Calculated properties

In2Al3N5 [R3m], neutral missing Al atom (VAl) (site 2 of 3), 40-atom cell by DFT-r2SCAN -> average nearest-neighbor outward relaxation at the defect site 0.230 Å, maximum host-atom displacement 0.292 Å
TlFeS2 [C2/m], (100) surface, 15.1 Å film by DFT (LDA) (remark: not the ground state; doubtful) -> work function 4.13 eV
BaCa6 [R-3] by optB86b-vdW (remark: doubtful: it includes the strain energy of another functional's geometry) -> formation energy from the elements 0.02 eV atom⁻¹
YNi3Si2 [P63/mmc], La incorporated on the Y sublattice (LaY), 16.7% La by DFT-r2SCAN -> a 3.918 Å, lattice constant c 13.00 Å, doped-site bond distance d_avg, averaged over the 14 nearest neighbours 3.139 Å, relative variation of the volume per atom 1.444 %
TiNbCo4Al2 [P4/mmm] by rSCAN (remark: doubtful: it includes the strain energy of another functional's geometry) -> excess enthalpy over a mechanical mixture of Fm-3m TiCo2Al and Fm-3m NbCo2Al 5.160 meV/atom
TaCoRu [Imma] by vdW-DF-C09 -> electronic DOS in a window of about ±0.4 eV centered on the Fermi energy 1.302 states/eV per atom
BaMgO2 [Pnma], (010) surface, 6.9 Å film by DFT-HSE06 (remark: doubtful: the cells may differ in a second way, such as a distortion that only some of them made, so their differences needn't come from the stated change) -> E_vac − E_CBM 2.19 eV
SrPt3 [R-3m] by r2SCAN-L -> electronic DOS in a window of about ±0.4 eV centered on the Fermi energy 0.578 states/eV per atom
LiNbO3-type MgTiO3 [R3c] by DFT-PBEsol -> theoretical widest gap in the density of states around E_F 3.422 eV, theoretical gap between the highest occupied and lowest unoccupied levels 3.422 eV; vs lab value: MgTiO3 (geikielite, R-3): band gap = 3.7 eV
Mg3PdZn [C2/m], (110) surface, 8.7 Å film by MS-B86bl -> work function 3.43 eV
L12-ordered CoPt3, Ti incorporated on the Pt sublattice (TiPt), 1 in 24 by DFT-r2SCAN (remark: doubtful) -> total spin magnetic moment of the cell 22.24 μ_B
Cs4RbCuO2Se [P4/mmm] by DFT-r2SCAN -> theoretical widest gap in the density of states around E_F 1.034 eV, theoretical gap between the highest occupied and lowest unoccupied levels 1.034 eV